DFT results

Calculations on BaAg2SiSe4 [I-42m, No. 121] with r²SCAN+rVV10 shifted to the HSE06 gap yield a refractive index for 589 nm light polarised normal to the c axis of 2.85 and a refractive index for 589 nm light polarised parallel to the c-axis of 2.59.